PBE0-D3(BJ)//ωB97X-D3(BJ) predicts that the product complex of the gas-phase protolysis WH2Cp2 + HI → WH2CpI + CpH (in the singlet electronic state) (remark: not checked against measurements) has a H − H(separated reactants) at 298 K of -38.2 kJ/mol.
r2SCAN-D4//ωB97X-D3(BJ) predicts that the association complex formed by WO2Cl2 and AlH3 in the gas phase before they exchange ligands to yield WH(O)2Cl and AlH2Cl (S = 0) (remark: not checked against measurements) has a H − H(separated reactants) at 298 K of -143.3 kJ/mol.